DFT results

LAK run on Ga3In3AsSb5 (Cm, #8) finished: harmonic mean of the directional hole effective masses = 0.060 m_0
DFT (LDA) run on antimony selenoiodide (Pnma, #62) (remark: doubtful) finished: harmonic mean of the directional hole effective masses = 0.581 m_0
TPSS run on SnTiSiO6 (P1, #1) (remark: doubtful) finished: harmonic mean of the directional hole effective masses = 3.797 m_0
DFT (LDA) run on InSiGeNbO8 (I-4m2) (remark: doubtful) finished: harmonic mean of the directional hole effective masses = 1.603 m_0
DFT-PBEsol run on ZnHg2Cd2S5 (Imm2, #44) finished: harmonic mean of the directional hole effective masses = 0.152 m_0, GH = 18.90 GPa, isotropic Young's modulus in the Voigt–Reuss–Hill (VRH) scheme = 51.61 GPa, polycrystalline Poisson's ratio ν (Hill average) = 0.365, aggregate compressional wave velocity VP = 3.879 km s⁻¹
DFT (LDA) run on NaSbO2 (C2/c) finished: harmonic mean of the directional hole effective masses = 1.052 m_0
DFT-PBEsol run on Si3GeSn2 (I-4m2) (remark: doubtful: the gap is so narrow that the bands may be inverted) finished: harmonic mean of the directional hole effective masses = 0.080 m_0
PBE+D3(BJ) run on As2Se3 (P21/c), sheet, 2 layers finished: harmonic mean of the directional hole effective masses = 0.358 m_0
DFT-PBEsol run on V3NbO10 (Pm, #6) (remark: doubtful) finished: harmonic mean of the directional hole effective masses = 3.673 m_0
DFT-PBEsol run on Li2CS2O (Cc) (remark: doubtful) finished: harmonic mean of the directional hole effective masses = 2.383 m_0
DFT-PBEsol run on NbAg3Te2S2 (Cmm2, #35) finished: harmonic mean of the directional hole effective masses = 0.457 m_0, GH = 14.12 GPa, isotropic Young's modulus in the Voigt–Reuss–Hill (VRH) scheme = 36.31 GPa, Γ-point frequency of the computational cell's topmost phonon branch = 388.7 cm⁻¹, polycrystalline Poisson's ratio ν (Hill average) = 0.286, aggregate compressional wave velocity VP = 2.954 km s⁻¹
PBE+D3(BJ) run on InSbSe3 (R3m, #160), 2D slab, 2 layers thick finished: harmonic mean of the directional hole effective masses = 0.472 m_0
PBE+D3(BJ) run on Al2Ga2Te2SeS (P3m1) finished: harmonic mean of the directional hole effective masses = 0.309 m_0, Ga4Te2SeS–Al4Te2SeS mixing energy (P3m1 endmembers as reference) = 27.48 meV/atom
DFT-r2SCAN run on HfInCuO4 (Imma, #74) finished: harmonic mean of the directional hole effective masses = 2.062 m_0
DFT (LDA) run on antimony selenide (Pnma, #62) finished: harmonic mean of the directional hole effective masses = 0.401 m_0
DFT-PBE run on Al3In3SbP2As3 (P31m, #157) finished: harmonic mean of the directional hole effective masses = 0.183 m_0
DFT-PBEsol run on Zn3MgCd4Se3Te5 (Pm, #6) finished: harmonic mean of the directional hole effective masses = 0.189 m_0, Cd4Zn4Se3Te5–Cd4Mg4Se3Te5 mixing energy (Pm endmembers as reference) = -1.424 meV/atom
vdW-DF2 run on Na3Cl2I (P-3m1, #164) finished: harmonic mean of the directional hole effective masses = 0.799 m_0
DFT-PBEsol run on Cd3MgSSe3 (R3m, #160) finished: harmonic mean of the directional hole effective masses = 0.257 m_0, GH = 15.65 GPa, isotropic Young's modulus in the Voigt–Reuss–Hill (VRH) scheme = 42.76 GPa, single-crystal elastic constant C11 = 79.35 GPa, single-crystal elastic constant C12 = 42.57 GPa
rev-vdW-DF2 run on ZnSnSe2 (R3m, #160), 2D slab, 1L finished: harmonic mean of the directional hole effective masses = 0.229 m_0
DFT-PBE run on SnGe2SeTe2 (P3m1, #156) (remark: doubtful: the gap is so narrow that the bands may be inverted) finished: harmonic mean of the directional hole effective masses = 0.084 m_0
PBE+D3 run on InGaSSe (P3m1), sheet, 1 layer finished: harmonic mean of the directional hole effective masses = 0.289 m_0
r2SCAN+rVV10 run on GeBiSbTe4 (R3m, #160) (remark: doubtful) finished: harmonic mean of the directional hole effective masses = 0.475 m_0
DFT-PBEsol run on ordered ZnSe0.75Te0.25 (Amm2, #38) finished: harmonic mean of the directional hole effective masses = 0.207 m_0, GH = 27.29 GPa, isotropic Young's modulus in the Voigt–Reuss–Hill (VRH) scheme = 71.22 GPa, polycrystalline Poisson's ratio ν (Hill average) = 0.305, aggregate compressional wave velocity VP = 4.216 km s⁻¹, S-wave velocity of the polycrystalline material = 2.234 km s⁻¹
DFT-PBE run on V2NbTaO10 (P1, #1) (remark: doubtful) finished: harmonic mean of the directional hole effective masses = 2.168 m_0
DFT (LDA) run on ordered Ga0.8Al0.2As (Cm, #8) finished: harmonic mean of the directional hole effective masses = 0.088 m_0
DFT-PBE run on AlInO3 (R32, #155) (remark: doubtful) finished: harmonic mean of the directional hole effective masses = 1.849 m_0
DFT-PBEsol run on Bi3SbSe2Te4 (Cm, #8) (remark: doubtful: the gap is so narrow that the bands may be inverted) finished: harmonic mean of the directional hole effective masses = 0.104 m_0
GFN1-xTB (tight binding) run on B6P4SbAs (C222, #21) finished: harmonic mean of the directional hole effective masses = 0.222 m_0, GH = 121.7 GPa, isotropic Young's modulus in the Voigt–Reuss–Hill (VRH) scheme = 288.5 GPa, Γ-point frequency of the computational cell's topmost phonon branch = 760.8 cm⁻¹, polycrystalline Poisson's ratio ν (Hill average) = 0.185, empirical Vickers hardness estimate = 18.38 GPa
DFT-PBE run on SnGe2N4 (P21/m, #11) (remark: doubtful) finished: harmonic mean of the directional hole effective masses = 5.601 m_0
DFT-PBEsol run on ZrHf3Sr4O12 (P4/m, #83) (remark: doubtful) finished: harmonic mean of the directional hole effective masses = 2.574 m_0
PBE+D3(BJ) run on ordered InSe0.5S0.5 (P-3m1, #164) finished: harmonic mean of the directional hole effective masses = 0.189 m_0